Computed values

formula & space group & method & magnetic moment per atom [Bohr magnetons per atom] \\
\hline
KH11C6O2 & P-1, triclinic & HSE06+D3 & 0.00 \\